First-principles data

Compound & System & Method & Remark & Zn 2p3/2 XPS peak position on a binding-energy scale zeroed at the adsorbate-free surface's vacuum level and calibrated with one measured line [eV] \\
\hline
bare, unpassivated amorphous InGaZnO4 & surface Zn atom (bonded to 3 O, and to N of the adsorbate; 1.6 Å below the adsorbate-free surface's top heavy atom) beside reacted SiH3(NMe2) (split into C2H8NSi (on O and Zn) and H (on Ga)), 0.86 nm⁻² coverage & PBEsol ΔSCF on r2SCAN+rVV10 geometries & its lab check passed, but had no case like this; one small patch, and a learned potential made the glass; its calibration, in a metal, may not carry over; other products may be lower & 1027.15 \\